Calculated properties

crystal; symmetry; case; functional; electron affinity (EA) [eV]; measured
Ge₅Si₁₁(100) slab; Cm, monoclinic; Ge₂Si₂ termination above GeSi₃ and GeSi₃, from the bulk band edges; HSE; 4.02; -
ZnGa2O4; Imma; (001) surface, ending in half a plane of Ga2O4 over Ga, from the bulk band edges; r²SCAN; 6.40; -
Na₃Ca₃GaP₄(10-10) slab; P6₃mc, hexagonal; Ca termination above 2 Na, from the bulk band edges; r²SCAN; 1.34; -
La₆CrGe₂S₁₄(001) slab; P1, triclinic; S termination above S and La, from the bulk band edges; r²SCAN; 3.86; -
Mg₂TeSe(101) slab; I-42d, tetragonal; a half layer of Te termination above Mg, from the bulk band edges; r2SCAN+rVV10; 3.38; -
C₃H₆KO₇P(100) slab; P2₁2₁2₁, orthorhombic; KHO (out of KHO₂) termination above HO, HO (out of HC₂O), a half layer of O, P, 2 C (out of HC₂O), O, H, O (out of KHO₂) and H₂C, from the bulk band edges; HSE; -0.25; -
IrP₃O₉(001) slab; P-1, triclinic; a half layer of Ir termination above O, from the bulk band edges; r²SCAN; 3.77; -
Gd₅Y₁₁O₂₄(01-1) slab; P1, triclinic; Y₃O₃ termination above GdO₃, from the bulk band edges; r²SCAN; 0.61; -
Mg5ZnO6; C2/m; (111) surface, ending in Mg2O2 over MgZnO2, from the bulk band edges; HSE; 0.46; -
dirhodium trioxide(010) slab; Pbcn, orthorhombic; O termination above 2 O, from the bulk band edges; HSE; 4.47; -
Ba₂LaInSe₄(10-1) slab; P2/m, monoclinic; a half layer of BaIn termination above Se, from the bulk band edges; r2SCAN+rVV10; 3.24; -
CdZnSeS(10-10) slab; P3m1, trigonal; CdSe termination above ZnS, from the bulk band edges; HSE; 4.07; -
beryllium monoxide(10-10) slab; P6₃/m, hexagonal; BeO termination above Be, from the bulk band edges; HSE; 0.16; BeO (P63mc): electron affinity 1.5 eV
Y₂Zr₈O₁₉(001) slab; P-4m2, tetragonal; O termination above Zr, O, O and Y, from the bulk band edges; r²SCAN; 5.05; -
2H-AgCoO2; P63/mmc; (10-11) surface, ending in half a plane of Co over O, from the bulk band edges; r2SCAN+U; 3.44; -
trizinc dinitride(100) slab; Ia-3, cubic; a half layer of Zn termination above a half layer of N, a half layer of N, a half layer of N, a half layer of Zn and 2 Zn, from the bulk band edges; r²SCAN; 4.05; -